TiSi2TaC4 in P3m1, #156
functional: PET-OMat-S (machine-learned potential)
B0: 184 GPa

Sn3CuAu2 in P-3m1, #164
functional: SevenNet-0 (machine-learned potential)
B0: 73 GPa